Calculated properties

formula, case, functional, remark, result
one Ir atom on free-standing pristine monolayer 1H-TaS2, at the transition state for passing through, rev-vdW-DF2, -, deformation energy of the sheet 5.54 eV
Cu atom adsorbed on free-standing graphene containing a divacancy with 4 O-for-C substitutions around its edge, at the top of the penetration barrier, r2SCAN+rVV10, -, deformation energy of the sheet 0.02 eV
single copper adatom on suspended monolayer MoS2 (1H polytype) without defects, at the top of the penetration barrier, r2SCAN+rVV10, -, deformation energy of the sheet 3.84 eV
single Ga atom on freestanding pristine monolayer GaS, at the top of the penetration barrier, r2SCAN+rVV10, -, deformation energy of the sheet 2.94 eV
single Ir atom on freestanding 1T-PtS2 monolayer with one S vacancy in the top S layer, at the top of the penetration barrier, r2SCAN+rVV10, -, deformation energy of the sheet 4.52 eV
one Pt atom on suspended single-layer 1H-WSe2 with one O substituting for Se on the upper side, at the top of the penetration barrier, r2SCAN+rVV10, -, deformation energy of the sheet 5.86 eV
one Se atom on free-standing pristine hexagonal bilayer SiO2, at the transition state for passing through, r2SCAN+rVV10, -, sheet deformation energy 0.20 eV; net spin magnetic moment μs 2 μB
single Nb atom on freestanding 1H-MoSe2 monolayer with two adjacent Se column vacancies (four Se atoms missing), at the top of the penetration barrier, r2SCAN+rVV10, -, deformation energy of the sheet 1.73 eV
single Ta atom on freestanding 1H-phase MoSe2 monolayer with two Se vacancies on opposite faces at nearest sites, at the top of the penetration barrier, r2SCAN+rVV10, -, deformation energy of the sheet 5.78 eV
single Na atom on freestanding 1H-phase MoTe2 monolayer with two Te vacancies on opposite faces at nearest sites, at the top of the penetration barrier, r2SCAN+rVV10, -, deformation energy of the sheet 1.74 eV
single Au atom on suspended h-BN monolayer with a tetravacancy centred on one N whose 6 edge atoms are each terminated by one H, at the top of the penetration barrier, r2SCAN+rVV10, -, deformation energy of the sheet 0.68 eV
one Ru atom on free-standing monolayer 1T-TiS2 with one S vacancy in the upper face, at the transition state for passing through, r2SCAN+rVV10, -, deformation energy of the sheet 2.39 eV
Au single atom on defective free-standing 1H-WS2 monolayer with one missing W atom, at the top of the penetration barrier, r2SCAN+rVV10, -, deformation energy of the sheet 0.55 eV
one Fe atom on free-standing graphene with a six-atom hole (one ring) whose 6 rim atoms each carry one H, at the transition state for passing through, r2SCAN+rVV10, a lower path may be missing, deformation energy of the sheet 1.60 eV
isolated Pt atom on free-standing monolayer h-BN with a tetravacancy (one N and its 3 neighbours removed) whose 6 rim sites are occupied by O, at the top of the penetration barrier, r2SCAN+rVV10, -, deformation energy of the sheet 0.03 eV
one Pb atom on free-standing monolayer h-BN with a divacancy, at the transition state for passing through, r2SCAN+rVV10, -, deformation energy of the sheet 2.93 eV